First-principles data

formula; system; method; remark; result
atomic H on the N-terminated ε-TaN(10-11) surface; 9.5 H/nm² adlayer (8 per cell), weakest-bound atom in its most stable position, in the presence of the other adatoms; rev-vdW-DF2; -; "Δr_max of the host atoms (due to all H in the cell) 0.21 angstrom; host-lattice strain energy per cell due to all H atoms 1.22 eV"
transition state of fluorine in-diffusion at the (100) surface of molybdenum; Γ_F = 10.1 nm⁻² (8 atoms per cell), only the most weakly bound adatom displaced, between the most stable site 0–2.15 Å deep and the most stable site 2.15–4.3 Å deep; rev-vdW-DF2; -; "Δr_max of the host atoms (due to all F in the cell) 0.64 angstrom; host-lattice strain energy per cell due to all F atoms 2.98 eV"
the transition state for diffusion of Cl into the Al-terminated Al3Ta(110) surface; 1.4 Cl atoms/nm², between its most stable site on the surface and that 2.15 to 5 Å deep; rev-vdW-DF2; the saddle leads to a state with a displaced host atom; "largest host-lattice atomic displacement u_max 1.29 angstrom; E_strain(host) 3.71 eV"
interstitial nitrogen just below the silicon-terminated (111) surface of NiSi2; 5.9 N/nm² adlayer (3 per cell), weakest-bound atom placed in its most stable position at most 2.58 Å beneath the surface, all others adsorbed; rev-vdW-DF2; the layer reconstructs the surface, and other reconstructions may be lower; "Δr_max of the host atoms (due to all N in the cell) 0.92 angstrom; host-lattice strain energy per cell due to all N atoms 3.42 eV"
transition state for diffusion of F into the Ru/Si-terminated CsCl-type RuSi(110) surface; F coverage 1.4 atoms/nm², between the most stable surface site and the most stable subsurface site up to 2.15 Å deep; rev-vdW-DF2; the saddle leads to a state with a displaced host atom; "largest host-lattice atomic displacement u_max 1.32 angstrom; E_strain(host) 3.75 eV"
the transition state for diffusion of P into the Ru(10-11) surface; 1.5 P atoms/nm², between its most stable site on the surface and that 2.15 to 4.3 Å deep; rev-vdW-DF2; the saddle leads to a state with a displaced host atom; "largest host-lattice atomic displacement u_max 0.72 angstrom; E_strain(host) 3.58 eV"
O(ads) on the Al-terminated (100) face of NiAl; 10.6 O/nm² adlayer (7 per cell), weakest-bound atom in its most stable position, in the presence of the other adatoms; rev-vdW-DF2; "the layer reconstructs the surface, and other reconstructions may be lower; metastable, as a structure with a displaced host atom lies lower"; "Δr_max of the host atoms (due to all O in the cell) 1.72 angstrom; host-lattice strain energy per cell due to all O atoms 3.24 eV"
interstitial C in the subsurface of Si/Ti-terminated Ti5Si3(0001); 2.1 C nm⁻², minimum-energy subsurface site no deeper than 2.15 Å; rev-vdW-DF2; -; "largest host-lattice atomic displacement u_max 0.12 angstrom; E_strain(host) 0.15 eV"